{"formula": "tetragonal ordered In0.5Al0.5S", "sg": "I4/mcm, #140", "xc": "PBEsol", "frequency of the lowest Γ-point optical mode (negative values denote imaginary frequencies) [cm^-1]": 48.32}
{"formula": "orthorhombic SrCdCu4O6", "sg": "Pmm2, #25", "case": "(001)-plane biaxial strain: +3.6%", "xc": "MACE-MPA-0 (machine-learned potential)", "frequency of the lowest Γ-point optical mode (negative values denote imaginary frequencies) [cm^-1]": 48.41}